| crystal | space group | case | theory | remark | result |
|---|---|---|---|---|---|
| antifluorite Mg2Pb(111) surface | - | 12.0 Å thick film | r2SCAN | - | calculated smallest direct gap 0.326 eV |
| MnSeO3 | #62 | - | r2SCAN | not the ground state | net magnetic moment 1.00 μB per atom |
| GaBAs2(11-20) surface | #160 | 11.2 Å thick film | PBE | - | calculated smallest direct gap 0.676 eV |
| WMo2 intermetallic | #164 | (10-10) slab, 7.7 Å thick film | r2SCAN | - | work function 4.19 eV |